Compound & Space group & Case & Method & Remark & Result \\
\hline
Y$_{2}$SiCl$_{2}$ & R$\bar{3}$m & - & r²SCAN+D4 & - & volume 26.5 Å³/atom \\
Ni$_{2}$GeO$_{4}$ & Fd$\bar{3}$m & (100) surface & r²SCAN+U+rVV10 & may be polar & surface energy 1.94 J/m2 \\
Nb$_{4}$SiC$_{3}$ MAX phase & - & - & r²SCAN+rVV10 & - & bulk modulus 257 GPa \\
ordered Cd$_{0.2}$Zn$_{0.8}$Se$_{0.8}$S$_{0.2}$ & Imm2 & - & HSE06 hybrid DFT & - & energy of formation -0.86 eV/atom \\
Ta$_{2}$SrN$_{3}$ & P6$_{3}$/mcm & - & G0W0 from HSE06 with spin-orbit coupling & - & margin of the class by G0W0 0.81 eV \\
PdS$_{2}$Cl$_{6}$ & P$\bar{1}$ & - & the Bethe-Salpeter equation for an X-ray absorption spectrum (on r²SCAN's bands) & at one of Cl's 3 sites & cross-section at the first peak of the Cl K edge by the Bethe-Salpeter equation 0.39 Mb \\
Dy$_{4}$CaRaO$_{8}$ & Pmc2$_{1}$ & - & PBE0 & 4f moments left out & net moment 0.00 μB/atom \\
lead-tin yellow type I (SnPb$_{2}$O$_{4}$) & P4$_{2}$/mbc & - & phonons at Γ and the response to a field (r²SCAN) & - & static permittivity, as AMSET was given it 12.8; polar phonon's effective energy 43 meV \\